At the r2SCAN level, orthorhombic Zr3Co in Pnma shows an optical absorption per unit volume of a small spherical particle in water between 400 and 700 nm of 13 μm²/μm³ and an optical absorption per unit volume of a small spherical particle in water between 700 and 1350 nm of 4.1 μm²/μm³.
At the r2SCAN level, orthorhombic V6MoCr in Cmmm shows an electric field gradient V_zz at Mo of 3.79 ×10²¹ V/m², a Mo quadrupolar asymmetry parameter η_Q of 0.71, a magnitude of the Mo quadrupole coupling constant of 2.02 MHz, a highest pure quadrupole resonance frequency of molybdenum of 0.560 MHz, an electric field gradient V_zz at Cr of 0.28 ×10²¹ V/m² and a Cr quadrupolar asymmetry parameter η_Q of 0.32.
According to r2SCAN, tetragonal CuFe2InSe4 in I-42m has an AFM–PM transition temperature T_N of 280 K, a T_ord (mean field) of 490 K, a Curie–Weiss temperature of -512 K, a magnon bandwidth W of 68 meV, a maximum magnon velocity of 30 km/s and a slowest magnon speed of 11 km/s.
At the r2SCAN level, VFe2Co in P4/mmm shows a magnetic moment of 1.27 μ_B/atom.
At the r2SCAN+rVV10 level, CaSn5Se6 in C2/m shows a hull distance of 54 meV/atom, a cohesion energy of 3.71 eV per atom, a ρ_calc of 5.69 g/cm3 and a heat of formation with spin-orbit effects included of -0.724 eV per atom.
According to r2SCAN+rVV10, monoclinic CsRbSnTeS2 in C2/m has a shear modulus of 6.7 GPa, an elastic modulus of 17.6 GPa, a Poisson ratio of 0.31, a ρ_calc of 3.95 g/cm3, a bulk modulus under hydrostatic loading of 15.1 GPa and a universal anisotropy of 5.7.
According to r2SCAN, LaMg2Ag in Cmcm has an unscreened intraband plasma energy of 3.37 eV, an unscreened plasma energy (minimum over polarisation directions) of 3.05 eV, a first (lowest) plasmon energy of 10.69 eV, a −ε_1/ε_2 at 633 nm of 0.63, a solar absorptance of an opaque sample of 34 % and a T_lum (film thickness 10 nm) of 25 %.
At the r2SCAN level, monoclinic Pd8Ge2Se in C2/m shows an imaginary part of the dielectric constant due to interband transitions at 3 eV of 12 and an imaginary part of the dielectric constant due to interband transitions at 5 eV of 6.2.
According to r2SCAN, orthorhombic Ta2Nb4Si5 in Ibam has a nearest-neighbour Nb–Si distance of 2.47 Å, a Si–Si nearest-neighbor distance of 2.50 Å and a nearest-neighbour Ta–Si distance of 2.59 Å.
According to r2SCAN, ZnGeAs2 in R3m has a density of states at the Fermi energy of 0.12 per eV per atom.
At the r2SCAN level, tetragonal Ni3Pd5 in P4/mmm shows a n(Ni 3d) per atom summed over filled states of 8.7, an occupied Ni 3d band centre relative to E_F of -2.07 eV, a n(Pd 4d) per atom summed over filled states of 9.3 and an occupied Pd 4d band centre relative to E_F of -3.01 eV.
At the r2SCAN+U shifted to the HSE06 gap level, orthorhombic NaUO2(CO3) in Pmn2_1 shows a direct absorption edge (α = 1 μm⁻¹) of 4.99 eV, a theoretical absorption onset relative to the band gap of 1.54 eV, a direct absorption edge (α = 10 μm⁻¹) of 6.85 eV, a direct-transition absorption coefficient α(589 nm) of 0.00 per μm and a photovoltaic efficiency limit of a 0.5 μm film from direct optical transitions of 0.1 %.
At the r2SCAN level, tetragonal NaMnAs in P4/nmm shows a first-order pressure coefficient of the electronic gap of -39.7 meV/GPa, a theoretical volumetric deformation potential of the energy gap of 1.60 eV, a fractional change in magnetic moment per fractional change in volume of 0.29 and a bulk modulus under hydrostatic loading of 40.3 GPa.
According to r2SCAN, tetragonal Y5Ag2Bi in I4/mcm has a n(Y 4d) per atom summed over filled states of 2.1, an occupied Y 4d band centre relative to E_F of -1.46 eV, a n(Ag 4d) per atom summed over filled states of 9.7, an occupied Ag 4d band centre relative to E_F of -5.28 eV, a n(Bi 6s) per atom summed over filled states of 1.6 and an occupied Bi 6s band centre relative to E_F of -11.32 eV.
According to r2SCAN, Sc2AgAl8 in P4/mmm has a plasma frequency ω_p of 4.45 eV, a Fermi velocity v_F (rms) of 5.97 ×10⁵ m/s, a ρλ of 17.0 ×10⁻¹⁶ Ω m², a minimum plasma energy ħω_p of 3.17 eV, a maximum plasma frequency of 4.97 eV and a ρλ along the most favorable axis of 14.6 ×10⁻¹⁶ Ω m².
According to r2SCAN, Zr4In2CO in P-3m1 has an imaginary part of the dielectric constant due to interband transitions at 0.5 eV of 60, an imaginary part of the dielectric constant due to interband transitions at 0.75 eV of 41, an imaginary part of the dielectric constant due to interband transitions at 1 eV of 37, an imaginary part of the dielectric constant due to interband transitions at 1.25 eV of 33, an imaginary part of the dielectric constant due to interband transitions at 1.5 eV of 29 and an imaginary part of the dielectric constant due to interband transitions at 2 eV of 17.